{"compound": "Sc2IrCrO8 (scandium iridium chromium oxide)", "space_group": "Cmmm", "system": "neutral Cr-on-Sc antisite defect, supercell size: 24 atoms", "method": "GGA-PBEsol", "remark": "doubtful", "density of states within about 0.4 eV of the Fermi level [states/eV per atom]": 0.519, "spin polarisation near the Fermi level [%]": 30.77, "net spin moment of the cell [μB]": 2.244, "largest spin moment on one atom [μB]": 1.502}
{"compound": "Ti-Al compound TiAl2", "space_group": "P63/mmc", "method": "r2SCAN+rVV10", "energy of formation [eV/atom]": -0.4}